Si0.5Ge0.5(100) slab with one Si-bound OH and one Ge-bound H per dimer, alternating between the two sides of the row, C atom (in C8H26N4Sn; bonded to 3 H and N; one of 8 alike) of reacted Sn(NMe2)4 (turned into C8H26N4Sn (with H2 from the slab, on Ge)), at a coverage of 0.82/nm² | r²SCAN on r²SCAN+rVV10 geometries (remark: one random arrangement of the alloy; other products may be lower) | ground-state partial charge on C from Bader analysis: 0.30 e | Bader charge of C with the core hole (hole charge included): -0.81 e | change in adsorbate Bader electron population from the ground state to the core-hole state (overestimates electron transfer): 0.18 | range of initial-state C 1s core-level shifts among like atoms (max − min): 0.63 eV
clean TiN(100) slab, C atom (bonded to 3 H and N; one of 2 alike) of intact adsorbed SiH3(NMe2), at a coverage of 0.86/nm² | r²SCAN on r²SCAN+rVV10 geometries | ground-state partial charge on C from Bader analysis: 0.36 e